Calculated properties

Pca2₁ ZrO2 with 18.8% Tb on cation sites, compensated by vacancies on 4.69% of O sites, σ = 0, Zr26Tb6O61 SQS (one configuration), monodomain, direction 1 = longest axis, direction 3 = +P defined from the fluorite structure by r2SCAN meta-GGA (remark: not checked against measurements; the polar phase is strongly distorted; a more distorted form of the stress-free polar phase is lower) → elastic modulus C11 297 GPa, elastic modulus C22 366 GPa, elastic modulus C33 365 GPa, elastic modulus C23 127 GPa, elastic modulus C13 95 GPa, elastic modulus C12 121 GPa
Sr-doped wurtzite Zn0.67Mg0.33O with Sr on 16.7% of cation sites, stress-free, Zn24Mg16Sr8O48 SQS supercell, one configuration, monodomain by DFT-LDA (remark: not checked against measurements) → elastic modulus C11 161 GPa, elastic modulus C12 103 GPa, elastic modulus C13 97 GPa, elastic modulus C33 164 GPa, elastic modulus C44 33 GPa
Lu-doped wurtzite GaN with Lu on 33.3% of cation sites, (0001) film, ε_xx = ε_yy = +2%, single SQS cell (Ga32Lu16N48), single ferroelectric domain by r2SCAN meta-GGA (remark: not checked against measurements) → elastic modulus C11 242 GPa, elastic modulus C12 115 GPa, elastic modulus C13 110 GPa, elastic modulus C33 197 GPa, elastic modulus C44 81 GPa
polar orthorhombic (Pca21) HfO2 with Ba on 3.12% of the cation sites and Mo on 3.12% of the cation sites, σ = 0, Hf30BaMoO64 SQS (one configuration), monodomain, direction 1 = longest axis, direction 3 = +P defined from the fluorite structure by r2SCAN+rVV10 (remark: not checked against measurements) → elastic modulus C11 331 GPa, elastic modulus C22 384 GPa, elastic modulus C33 362 GPa, elastic modulus C23 131 GPa, elastic modulus C13 94 GPa, elastic modulus C12 132 GPa
cation-deficient wurtzite ZnO with 4.17% of cation sites vacant to compensate Ce on 4.17% of cation sites, stress-free, Zn44Ce2O48 SQS supercell, one configuration, monodomain by HSE06 hybrid DFT (remark: not checked against measurements) → elastic modulus C11 193 GPa, elastic modulus C12 107 GPa, elastic modulus C13 94 GPa, elastic modulus C33 210 GPa, elastic modulus C44 40 GPa
polar orthorhombic (Pca21) ZrO2 with S on 1.56% of the anion sites, stress-free, Zr32O63S cell, single domain, axis 1 the long one and 3 along the polarization as counted from fluorite by DFT-LDA (remark: not checked against measurements) → elastic modulus C11 395 GPa, elastic modulus C22 378 GPa, elastic modulus C33 354 GPa, elastic modulus C23 131 GPa, elastic modulus C13 124 GPa, elastic modulus C12 168 GPa
polar orthorhombic (Pca21) Hf0.5Zr0.5O2 with Sr on 6.25% of the cation sites and Nb on 12.5% of the cation sites, σ = 0, Hf13Zr13Nb4Sr2O64 SQS (one configuration), monodomain, direction 1 = longest axis, direction 3 = +P defined from the fluorite structure by r2SCAN+rVV10 (remark: not checked against measurements) → elastic modulus C11 322 GPa, elastic modulus C22 364 GPa, elastic modulus C33 380 GPa, elastic modulus C23 128 GPa, elastic modulus C13 104 GPa, elastic modulus C12 126 GPa
Be-doped wurtzite Zn0.67Mg0.33O with Be on 4.17% of cation sites, stress-free, Zn30Mg16Be2O48 SQS supercell, one configuration, monodomain by DFT-LDA (remark: not checked against measurements) → elastic modulus C11 217 GPa, elastic modulus C12 128 GPa, elastic modulus C13 115 GPa, elastic modulus C33 211 GPa, elastic modulus C44 44 GPa